Q: What does r²SCAN give for a rhodium dopant on a silicon site (Rh_{Si}) in α-silicon nitride (Wyckoff 6c, CN = 4 (N), d_avg = 1.74 Å) (remark: this charge state isn't settled)?
A: The shortest Rh–N separation, defect charge +1 is 1.84 Å, the distance of the Rh atom from the lattice site, charge +1 is 0.31 Å, the shortest Rh–N separation, defect charge 0 is 1.88 Å, the distance of the Rh atom from the lattice site, charge 0 is 0.33 Å, the shortest Rh–N separation, defect charge -1 is 1.94 Å and the distance of the Rh atom from the lattice site, charge -1 is 0.33 Å.